Computed values

When C7H7NO2 [#4] is calculated with r2SCAN+rVV10 shifted to the HSE06 gap, the E_onset (direct absorption, α = 1/μm) is 4.99 eV, the computed offset of the absorption onset above the band gap is 0.16 eV, the E_onset (direct absorption, α = 10/μm) is 5.14 eV, the absorption coefficient at 589 nm from direct transitions is 0.00 per μm and the maximum theoretical PV efficiency for a 0.5-micrometer-thick absorber (direct absorption only) is 0.0 %.

When LuY7O12 [#24] is calculated with r2SCAN shifted to the HSE06 gap, the E_onset (direct absorption, α = 1/μm) is 5.72 eV, the computed offset of the absorption onset above the band gap is 0.11 eV, the E_onset (direct absorption, α = 10/μm) is 6.47 eV, the absorption coefficient at 589 nm from direct transitions is 0.00 per μm and the maximum theoretical PV efficiency for a 0.5-micrometer-thick absorber (direct absorption only) is 0.0 %.

We ran r2SCAN+rVV10 shifted to the HSE06 gap on C13H19N3O5 [#4] and found that its E_onset (direct absorption, α = 1/μm) is 4.20 eV, its computed offset of the absorption onset above the band gap is 0.03 eV, its E_onset (direct absorption, α = 10/μm) is 4.22 eV, its absorption coefficient at 589 nm from direct transitions is 0.00 per μm and its maximum theoretical PV efficiency for a 0.5-micrometer-thick absorber (direct absorption only) is 0.0 %.

We ran r2SCAN+rVV10 shifted to the HSE06 gap on C4H8N4 [#14] and found that its E_onset (direct absorption, α = 1/μm) is 6.45 eV, its computed offset of the absorption onset above the band gap is 0.15 eV, its E_onset (direct absorption, α = 10/μm) is 6.61 eV, its absorption coefficient at 589 nm from direct transitions is 0.00 per μm and its maximum theoretical PV efficiency for a 0.5-micrometer-thick absorber (direct absorption only) is 0.0 %.

We ran r2SCAN+U shifted to the HSE06 gap on SrCoF6 [#148] and found that its E_onset (direct absorption, α = 1/μm) is 3.90 eV, its computed offset of the absorption onset above the band gap is 0.19 eV, its E_onset (direct absorption, α = 10/μm) is 4.82 eV, its absorption coefficient at 589 nm from direct transitions is 0.00 per μm and its maximum theoretical PV efficiency for a 0.5-micrometer-thick absorber (direct absorption only) is 0.1 %.

When CaC2O2N2 (calcium cyanate) [#161] is calculated with r2SCAN shifted to the HSE06 gap, the E_onset (direct absorption, α = 1/μm) is 5.58 eV, the computed offset of the absorption onset above the band gap is 0.35 eV, the E_onset (direct absorption, α = 10/μm) is 6.08 eV, the absorption coefficient at 589 nm from direct transitions is 0.00 per μm and the maximum theoretical PV efficiency for a 0.5-micrometer-thick absorber (direct absorption only) is 0.0 %.

When PaSnCl6 [#148] is calculated with r2SCAN+rVV10 shifted to the HSE06 gap, the E_onset (direct absorption, α = 1/μm) is 4.35 eV, the computed offset of the absorption onset above the band gap is 1.25 eV, the E_onset (direct absorption, α = 10/μm) is 5.15 eV, the absorption coefficient at 589 nm from direct transitions is 0.00 per μm and the maximum theoretical PV efficiency for a 0.5-micrometer-thick absorber (direct absorption only) is 0.6 %.

When KAgMnBr4 [#11] is calculated with r2SCAN+U+rVV10 shifted to the HSE06 gap, the E_onset (direct absorption, α = 1/μm) is 4.22 eV, the computed offset of the absorption onset above the band gap is 0.34 eV, the E_onset (direct absorption, α = 10/μm) is 5.07 eV, the absorption coefficient at 589 nm from direct transitions is 0.00 per μm and the maximum theoretical PV efficiency for a 0.5-micrometer-thick absorber (direct absorption only) is 0.0 %.

When TlZnP3O9 [#57] is calculated with r2SCAN shifted to the HSE06 gap, the E_onset (direct absorption, α = 1/μm) is 5.72 eV, the computed offset of the absorption onset above the band gap is 0.02 eV, the E_onset (direct absorption, α = 10/μm) is 6.18 eV, the absorption coefficient at 589 nm from direct transitions is 0.00 per μm and the maximum theoretical PV efficiency for a 0.5-micrometer-thick absorber (direct absorption only) is 0.0 %.

We ran r2SCAN+rVV10 shifted to the HSE06 gap on RbTl2In3Cl6 [#12] and found that its E_onset (direct absorption, α = 1/μm) is 2.97 eV, its computed offset of the absorption onset above the band gap is 0.03 eV, its E_onset (direct absorption, α = 10/μm) is 3.47 eV, its absorption coefficient at 589 nm from direct transitions is 0.00 per μm and its maximum theoretical PV efficiency for a 0.5-micrometer-thick absorber (direct absorption only) is 5.0 %.

When ordered Sn0.25Ge0.75O2 [#71] is calculated with r2SCAN shifted to the HSE06 gap, the E_onset (direct absorption, α = 1/μm) is 4.07 eV, the computed offset of the absorption onset above the band gap is 0.79 eV, the E_onset (direct absorption, α = 10/μm) is 5.53 eV, the absorption coefficient at 589 nm from direct transitions is 0.00 per μm and the maximum theoretical PV efficiency for a 0.5-micrometer-thick absorber (direct absorption only) is 0.1 %.

We ran r2SCAN shifted to the HSE06 gap on Rb2AgSc3F12 [#166] and found that its E_onset (direct absorption, α = 1/μm) is 6.25 eV, its computed offset of the absorption onset above the band gap is 0.72 eV, its E_onset (direct absorption, α = 10/μm) is 8.49 eV, its absorption coefficient at 589 nm from direct transitions is 0.00 per μm and its maximum theoretical PV efficiency for a 0.5-micrometer-thick absorber (direct absorption only) is 0.0 %.

When Ba2PbWO6 [#12] is calculated with r2SCAN shifted to the HSE06 gap, the E_onset (direct absorption, α = 1/μm) is 3.05 eV, the computed offset of the absorption onset above the band gap is 0.11 eV, the E_onset (direct absorption, α = 10/μm) is 3.55 eV, the absorption coefficient at 589 nm from direct transitions is 0.00 per μm and the maximum theoretical PV efficiency for a 0.5-micrometer-thick absorber (direct absorption only) is 3.9 %.

We ran r2SCAN shifted to the HSE06 gap on (NH4)3Ga2(PO4)3 [#15] and found that its E_onset (direct absorption, α = 1/μm) is 7.35 eV, its computed offset of the absorption onset above the band gap is 1.10 eV, its E_onset (direct absorption, α = 10/μm) is 8.03 eV, its absorption coefficient at 589 nm from direct transitions is 0.00 per μm and its maximum theoretical PV efficiency for a 0.5-micrometer-thick absorber (direct absorption only) is 0.0 %.

We ran r2SCAN shifted to the HSE06 gap on Li4Ca2MgSi2N6 [#12] and found that its E_onset (direct absorption, α = 1/μm) is 4.93 eV, its computed offset of the absorption onset above the band gap is 0.34 eV, its E_onset (direct absorption, α = 10/μm) is 5.23 eV, its absorption coefficient at 589 nm from direct transitions is 0.00 per μm and its maximum theoretical PV efficiency for a 0.5-micrometer-thick absorber (direct absorption only) is 0.0 %.

When FrLu3F10 [#156] is calculated with r2SCAN shifted to the HSE06 gap, the E_onset (direct absorption, α = 1/μm) is 9.12 eV, the computed offset of the absorption onset above the band gap is 0.22 eV, the E_onset (direct absorption, α = 10/μm) is 10.55 eV, the absorption coefficient at 589 nm from direct transitions is 0.00 per μm and the maximum theoretical PV efficiency for a 0.5-micrometer-thick absorber (direct absorption only) is 0.0 %.

We ran r2SCAN shifted to the HSE06 gap on PdPtF6 [#14] and found that its E_onset (direct absorption, α = 1/μm) is 3.56 eV, its computed offset of the absorption onset above the band gap is 0.49 eV, its E_onset (direct absorption, α = 10/μm) is 3.97 eV, its absorption coefficient at 589 nm from direct transitions is 0.00 per μm and its maximum theoretical PV efficiency for a 0.5-micrometer-thick absorber (direct absorption only) is 1.0 %.

We ran r2SCAN+rVV10 shifted to the HSE06 gap on RbCdCl3 (rubidium cadmium trichloride) [#62] and found that its E_onset (direct absorption, α = 1/μm) is 5.31 eV, its computed offset of the absorption onset above the band gap is 0.19 eV, its E_onset (direct absorption, α = 10/μm) is 5.98 eV, its absorption coefficient at 589 nm from direct transitions is 0.00 per μm and its maximum theoretical PV efficiency for a 0.5-micrometer-thick absorber (direct absorption only) is 0.0 %.

We ran r2SCAN+rVV10 shifted to the HSE06 gap on IF3 (iodine(III) fluoride) [#62] and found that its E_onset (direct absorption, α = 1/μm) is 3.75 eV, its computed offset of the absorption onset above the band gap is 0.16 eV, its E_onset (direct absorption, α = 10/μm) is 4.10 eV, its absorption coefficient at 589 nm from direct transitions is 0.00 per μm and its maximum theoretical PV efficiency for a 0.5-micrometer-thick absorber (direct absorption only) is 0.4 %.

We ran r2SCAN+U+rVV10 shifted to the HSE06 gap on MnGa2Br4Cl4 [#12] and found that its E_onset (direct absorption, α = 1/μm) is 4.81 eV, its computed offset of the absorption onset above the band gap is 0.58 eV, its E_onset (direct absorption, α = 10/μm) is 5.42 eV, its absorption coefficient at 589 nm from direct transitions is 0.00 per μm and its maximum theoretical PV efficiency for a 0.5-micrometer-thick absorber (direct absorption only) is 0.0 %.

When CsMnPuI6 [P312] is calculated with r2SCAN+U+rVV10 shifted to the HSE06 gap, the E_onset (direct absorption, α = 1/μm) is 3.67 eV, the computed offset of the absorption onset above the band gap is 0.78 eV, the E_onset (direct absorption, α = 10/μm) is 5.02 eV, the absorption coefficient at 589 nm from direct transitions is 0.00 per μm and the maximum theoretical PV efficiency for a 0.5-micrometer-thick absorber (direct absorption only) is 0.8 %.

When YAs3O9 [#9] is calculated with r2SCAN shifted to the HSE06 gap, the E_onset (direct absorption, α = 1/μm) is 5.88 eV, the computed offset of the absorption onset above the band gap is 0.42 eV, the E_onset (direct absorption, α = 10/μm) is 6.38 eV, the absorption coefficient at 589 nm from direct transitions is 0.00 per μm and the maximum theoretical PV efficiency for a 0.5-micrometer-thick absorber (direct absorption only) is 0.0 %.

We ran r2SCAN+rVV10 shifted to the HSE06 gap on C8H5CrNO3 [#14] and found that its E_onset (direct absorption, α = 1/μm) is 3.89 eV, its computed offset of the absorption onset above the band gap is 0.00 eV, its E_onset (direct absorption, α = 10/μm) is 3.96 eV, its absorption coefficient at 589 nm from direct transitions is 0.00 per μm and its maximum theoretical PV efficiency for a 0.5-micrometer-thick absorber (direct absorption only) is 0.1 %.

We ran r2SCAN+rVV10 shifted to the HSE06 gap on Mg2CdBr6·12H2O [#148] and found that its E_onset (direct absorption, α = 1/μm) is 5.12 eV, its computed offset of the absorption onset above the band gap is 0.24 eV, its E_onset (direct absorption, α = 10/μm) is 5.44 eV, its absorption coefficient at 589 nm from direct transitions is 0.00 per μm and its maximum theoretical PV efficiency for a 0.5-micrometer-thick absorber (direct absorption only) is 0.0 %.

We ran r2SCAN shifted to the HSE06 gap on TbTmSi2O7 [#5] (remark: 4f levels left out) and found that its E_onset (direct absorption, α = 1/μm) is 7.25 eV, its computed offset of the absorption onset above the band gap is 0.70 eV, its E_onset (direct absorption, α = 10/μm) is 7.80 eV, its absorption coefficient at 589 nm from direct transitions is 0.00 per μm and its maximum theoretical PV efficiency for a 0.5-micrometer-thick absorber (direct absorption only) is 0.0 %.

When EuAlTeO6 [#149] is calculated with r2SCAN shifted to the HSE06 gap, the E_onset (direct absorption, α = 1/μm) is 3.37 eV, the computed offset of the absorption onset above the band gap is 0.01 eV, the E_onset (direct absorption, α = 10/μm) is 3.44 eV, the absorption coefficient at 589 nm from direct transitions is 0.00 per μm and the maximum theoretical PV efficiency for a 0.5-micrometer-thick absorber (direct absorption only) is 1.8 %.

We ran r2SCAN+rVV10 shifted to the HSE06 gap on LaSBr (lanthanum sulfobromide) [#14] and found that its E_onset (direct absorption, α = 1/μm) is 3.71 eV, its computed offset of the absorption onset above the band gap is 0.06 eV, its E_onset (direct absorption, α = 10/μm) is 4.23 eV, its absorption coefficient at 589 nm from direct transitions is 0.00 per μm and its maximum theoretical PV efficiency for a 0.5-micrometer-thick absorber (direct absorption only) is 0.5 %.

We ran r2SCAN+rVV10 shifted to the HSE06 gap on SbBO3 [#14] and found that its E_onset (direct absorption, α = 1/μm) is 5.10 eV, its computed offset of the absorption onset above the band gap is 0.75 eV, its E_onset (direct absorption, α = 10/μm) is 5.44 eV, its absorption coefficient at 589 nm from direct transitions is 0.00 per μm and its maximum theoretical PV efficiency for a 0.5-micrometer-thick absorber (direct absorption only) is 0.0 %.

We ran r2SCAN+U+rVV10 shifted to the HSE06 gap on Mn3Sb2O4I4 [Cmce] and found that its E_onset (direct absorption, α = 1/μm) is 3.08 eV, its computed offset of the absorption onset above the band gap is 0.15 eV, its E_onset (direct absorption, α = 10/μm) is 3.63 eV, its absorption coefficient at 589 nm from direct transitions is 0.00 per μm and its maximum theoretical PV efficiency for a 0.5-micrometer-thick absorber (direct absorption only) is 3.8 %.

We ran r2SCAN shifted to the HSE06 gap on WO3 (tungstia) [#14] and found that its E_onset (direct absorption, α = 1/μm) is 3.68 eV, its computed offset of the absorption onset above the band gap is 0.57 eV, its E_onset (direct absorption, α = 10/μm) is 4.08 eV, its absorption coefficient at 589 nm from direct transitions is 0.00 per μm and its maximum theoretical PV efficiency for a 0.5-micrometer-thick absorber (direct absorption only) is 0.8 %.

We ran r2SCAN shifted to the HSE06 gap on K3Ir(CN)6 [#60] and found that its E_onset (direct absorption, α = 1/μm) is 7.03 eV, its computed offset of the absorption onset above the band gap is 0.06 eV, its E_onset (direct absorption, α = 10/μm) is 7.11 eV, its absorption coefficient at 589 nm from direct transitions is 0.00 per μm and its maximum theoretical PV efficiency for a 0.5-micrometer-thick absorber (direct absorption only) is 0.0 %.

We ran r2SCAN+rVV10 shifted to the HSE06 gap on Ca4HgBr8 [#12] and found that its E_onset (direct absorption, α = 1/μm) is 4.48 eV, its computed offset of the absorption onset above the band gap is 0.19 eV, its E_onset (direct absorption, α = 10/μm) is 4.92 eV, its absorption coefficient at 589 nm from direct transitions is 0.00 per μm and its maximum theoretical PV efficiency for a 0.5-micrometer-thick absorber (direct absorption only) is 0.0 %.